tetragonal Mg$_{4}$GaSn$_{4}$ (I4/mmm, no. 139) by r2SCAN → reflectivity for light of wavelength 450 nm 83 %, reflectivity for light of wavelength 550 nm 82 %, reflectivity for light of wavelength 633 nm 82 %, reflectivity for light of wavelength 650 nm 82 %
Mg5Ag3 (I4/mmm) by r2SCAN → reflectivity for light of wavelength 450 nm 80 %, reflectivity for light of wavelength 550 nm 81 %, reflectivity for light of wavelength 633 nm 79 %, reflectivity for light of wavelength 650 nm 77 %
orthorhombic Pd$_{3}$In$_{2}$As (Cmcm, no. 63) by r2SCAN → reflectivity for light of wavelength 450 nm 52 %, reflectivity for light of wavelength 550 nm 57 %, reflectivity for light of wavelength 633 nm 58 %, reflectivity for light of wavelength 650 nm 60 %
tetragonal ScPd$_{15}$Zn$_{4}$ (P4/mmm, no. 123) by r2SCAN → reflectivity for light of wavelength 450 nm 57 %, reflectivity for light of wavelength 550 nm 60 %, reflectivity for light of wavelength 633 nm 58 %, reflectivity for light of wavelength 650 nm 58 %
trigonal Ca$_{2}$Zn$_{6}$Al (P$\bar{3}$m1, no. 164) by r2SCAN → reflectivity for light of wavelength 450 nm 66 %, reflectivity for light of wavelength 550 nm 74 %, reflectivity for light of wavelength 633 nm 78 %, reflectivity for light of wavelength 650 nm 79 %
tetragonal Ta$_{4}$Nb$_{5}$W (P4/mmm, no. 123) by r2SCAN → reflectivity for light of wavelength 450 nm 51 %, reflectivity for light of wavelength 550 nm 49 %, reflectivity for light of wavelength 633 nm 50 %, reflectivity for light of wavelength 650 nm 51 %
Pd5Pt6Sb (Immm) by r2SCAN → reflectivity for light of wavelength 450 nm 62 %, reflectivity for light of wavelength 550 nm 67 %, reflectivity for light of wavelength 633 nm 71 %, reflectivity for light of wavelength 650 nm 71 %
orthorhombic CaCu$_{2}$ (Imma, no. 74) by r2SCAN → reflectivity for light of wavelength 450 nm 54 %, reflectivity for light of wavelength 550 nm 67 %, reflectivity for light of wavelength 633 nm 65 %, reflectivity for light of wavelength 650 nm 65 %
hexagonal Sb$_{2}$Te by r²SCAN+rVV10 → reflectivity for light of wavelength 450 nm 77 %, reflectivity for light of wavelength 550 nm 72 %, reflectivity for light of wavelength 633 nm 72 %, reflectivity for light of wavelength 650 nm 71 %
Ti3Nb3Si2 (R32) by r2SCAN → reflectivity for light of wavelength 450 nm 51 %, reflectivity for light of wavelength 550 nm 58 %, reflectivity for light of wavelength 633 nm 58 %, reflectivity for light of wavelength 650 nm 58 %
tetragonal Mg$_{4}$Rh$_{3}$Pd (I4/mmm, no. 139) by r2SCAN → reflectivity for light of wavelength 450 nm 53 %, reflectivity for light of wavelength 550 nm 59 %, reflectivity for light of wavelength 633 nm 61 %, reflectivity for light of wavelength 650 nm 61 %
γ′-Fe$_{3}$PdN by r2SCAN → reflectivity for light of wavelength 450 nm 50 %, reflectivity for light of wavelength 550 nm 47 %, reflectivity for light of wavelength 633 nm 46 %, reflectivity for light of wavelength 650 nm 48 %
tetragonal TiZnGa$_{2}$ (P4/mmm, no. 123) by r2SCAN → reflectivity for light of wavelength 450 nm 54 %, reflectivity for light of wavelength 550 nm 53 %, reflectivity for light of wavelength 633 nm 50 %, reflectivity for light of wavelength 650 nm 50 %
rhombohedral ScCu$_{8}$In$_{3}$ (R3m, no. 160) by r2SCAN → reflectivity for light of wavelength 450 nm 61 %, reflectivity for light of wavelength 550 nm 66 %, reflectivity for light of wavelength 633 nm 69 %, reflectivity for light of wavelength 650 nm 69 %
Hf3GeN2 (P63/mmc) by r2SCAN → reflectivity for light of wavelength 450 nm 65 %, reflectivity for light of wavelength 550 nm 69 %, reflectivity for light of wavelength 633 nm 69 %, reflectivity for light of wavelength 650 nm 69 %
Ca2Ag3Zn4Al (P-4m2) by r2SCAN → reflectivity for light of wavelength 450 nm 72 %, reflectivity for light of wavelength 550 nm 79 %, reflectivity for light of wavelength 633 nm 83 %, reflectivity for light of wavelength 650 nm 83 %
BaSrNiRh (R3m) by r²SCAN+rVV10 → reflectivity for light of wavelength 450 nm 45 %, reflectivity for light of wavelength 550 nm 48 %, reflectivity for light of wavelength 633 nm 45 %, reflectivity for light of wavelength 650 nm 47 %
orthorhombic U (Cmcm, no. 63) by r2SCAN → reflectivity for light of wavelength 450 nm 67 %, reflectivity for light of wavelength 550 nm 68 %, reflectivity for light of wavelength 633 nm 68 %, reflectivity for light of wavelength 650 nm 69 %
LaYRu2Zn (Imm2) by r2SCAN → reflectivity for light of wavelength 450 nm 54 %, reflectivity for light of wavelength 550 nm 51 %, reflectivity for light of wavelength 633 nm 53 %, reflectivity for light of wavelength 650 nm 54 %
ErNi2Si2 (I4/mmm, tetragonal) by r2SCAN → reflectivity for light of wavelength 450 nm 38 %, reflectivity for light of wavelength 550 nm 41 %, reflectivity for light of wavelength 633 nm 50 %, reflectivity for light of wavelength 650 nm 52 %
tetragonal NbAu$_{2}$Zn (P4/mmm, no. 123) by r2SCAN → reflectivity for light of wavelength 450 nm 47 %, reflectivity for light of wavelength 550 nm 53 %, reflectivity for light of wavelength 633 nm 53 %, reflectivity for light of wavelength 650 nm 55 %
cubic Sc$_{2}$Pd (Fd$\bar{3}$m, no. 227) by r2SCAN → reflectivity for light of wavelength 450 nm 47 %, reflectivity for light of wavelength 550 nm 51 %, reflectivity for light of wavelength 633 nm 49 %, reflectivity for light of wavelength 650 nm 49 %
TaNbRhIr (I-4m2) by r2SCAN → reflectivity for light of wavelength 450 nm 61 %, reflectivity for light of wavelength 550 nm 58 %, reflectivity for light of wavelength 633 nm 52 %, reflectivity for light of wavelength 650 nm 50 %
La2PtZn3Ge4 (P-4m2) by r2SCAN → reflectivity for light of wavelength 450 nm 57 %, reflectivity for light of wavelength 550 nm 59 %, reflectivity for light of wavelength 633 nm 61 %, reflectivity for light of wavelength 650 nm 61 %
trigonal BaMgZnBi$_{2}$ (P3m1, no. 156) by r²SCAN+rVV10 → reflectivity for light of wavelength 450 nm 47 %, reflectivity for light of wavelength 550 nm 43 %, reflectivity for light of wavelength 633 nm 44 %, reflectivity for light of wavelength 650 nm 44 %
Ti5Ir6Zn (Immm) by r2SCAN → reflectivity for light of wavelength 450 nm 54 %, reflectivity for light of wavelength 550 nm 54 %, reflectivity for light of wavelength 633 nm 56 %, reflectivity for light of wavelength 650 nm 56 %
La2Ni4PdSb3 (P-4m2) by r2SCAN → reflectivity for light of wavelength 450 nm 41 %, reflectivity for light of wavelength 550 nm 45 %, reflectivity for light of wavelength 633 nm 46 %, reflectivity for light of wavelength 650 nm 47 %
rhombohedral Mg$_{2}$AgAu$_{4}$Sn (R$\bar{3}$m, no. 166) by r2SCAN → reflectivity for light of wavelength 450 nm 78 %, reflectivity for light of wavelength 550 nm 78 %, reflectivity for light of wavelength 633 nm 76 %, reflectivity for light of wavelength 650 nm 76 %
tetragonal Mg$_{5}$ZnSn (P4/mmm, no. 123) by r2SCAN → reflectivity for light of wavelength 450 nm 76 %, reflectivity for light of wavelength 550 nm 73 %, reflectivity for light of wavelength 633 nm 70 %, reflectivity for light of wavelength 650 nm 70 %
orthorhombic Ba$_{3}$Zn$_{11}$ (Immm, no. 71) by r2SCAN → reflectivity for light of wavelength 450 nm 56 %, reflectivity for light of wavelength 550 nm 52 %, reflectivity for light of wavelength 633 nm 53 %, reflectivity for light of wavelength 650 nm 54 %
orthorhombic Mg$_{2}$RuIrSn$_{4}$ (Amm2, no. 38) by r2SCAN → reflectivity for light of wavelength 450 nm 46 %, reflectivity for light of wavelength 550 nm 47 %, reflectivity for light of wavelength 633 nm 49 %, reflectivity for light of wavelength 650 nm 50 %
La3P2Se (P-3m1) by r²SCAN+rVV10 → reflectivity for light of wavelength 450 nm 29 %, reflectivity for light of wavelength 550 nm 28 %, reflectivity for light of wavelength 633 nm 25 %, reflectivity for light of wavelength 650 nm 23 %